Tm2MoSbO8 (Cmmm) by r2SCAN+U → m*_h,∥c 2.0 m0, hole effective mass along b 2.4 m0, hole effective mass along the a axis 2.6 m0